First-principles data

[rev-vdW-DF2] *Ni(CO)₄ decomposition to *Ni(CO)₃ + *CO over the Si-terminated (111) facet of NiSi₂ already covered by 5.2 H adatoms per nm², cell cross-section 1.15 nm^2 (remark: this method missed its lab check on clean surfaces' barriers): ETS(covered) − ETS(clean), both relative to the gas phase = -0.06 eV
[ωB97M-V/C-PCM//B3LYP-D4] the aqueous cleavage of the Ti-N bond of TiF3-NH2 (a cluster model of the oxidised surface of a nitride of Ti) by HF, 3 further explicit waters, etchant at 1 mol/L, a path on which the metal first binds the new group (remark: this method missed its lab check; the metal has fewer neighbors than in many solids, so may react far more easily than its film; the metal may hold too few waters; ωB97M-V's barriers on metals are below measured ones): free energy of activation ΔG_act (25 °C, max. rise from reactants or any prior minimum) = 64.7 kJ/mol, log10 k (Eyring, per bond, k in s⁻¹, 25 °C, 1 M etchant) = 1.5